Within DFT-PBEsol, the (101) surface of Zr2Ir (space group I4/mcm) (4.3 Å film) is found to have a mean distance to the nearest neighbour of 2.572 Å, a distance between the film's outermost nuclei of 2.641 Å and a shortest distance between two atoms of 2.512 Å.

The (0001) surface of SnO2 (space group P3121) (8.3 Å film) was studied in DFT-PBE, where its surface energy equals 0.57 J/m².